Simulation summary

1. (10-11) Cr8Ru5 surface in R-3m, 3.9 Å thick film: mBEEF work function 4.4 eV
2. (1 1 0) Nb5Se4 surface in I4/m, 13.9 Å thick film: BLYP work function 3.4 eV
3. (10-11) D019 WIr3 surface in P63/mmc, 9.7 Å thick film: DFT-HSE06 work function 4.8 eV
4. (1 1 0) YGe3 surface in Cmcm, 11.8 Å thick film: DFT-PBEsol work function 3.1 eV
5. Hf2Si in I4/mcm, (100) surface, 9.8 Å film: DFT-HSE06 work function 2.8 eV
6. SrMgAg2Ga2, (10-10) film, about 12 Å thick, with Hg for the outermost Ag: DFT-PBEsol work function 4.2 eV
7. CaMg5Ag2 in Immm, (010) surface, 13.0 Å film: mBEEF work function 3.5 eV
8. (1 0 0) TaV5C4 surface in C2/m, 18.4 Å thick film: DFT-HSE06 work function 4.4 eV
9. PtTe in P42/mmc, (101) surface, 3.4 Å film: HISS work function 5.9 eV
10. (0 1 0) VMoAs4 surface in Cm, 9.8 Å thick film: r²SCAN+SOC work function 4.7 eV
11. (10-10) CoAl6Ge2 surface in P-62m, 23.0 Å thick film: SOGGA work function 4.0 eV
12. GdCrO4, (110) film, ~10 Å thick, outermost O replaced by Se: DFT-r2SCAN (remark: doubtful) work function 5.5 eV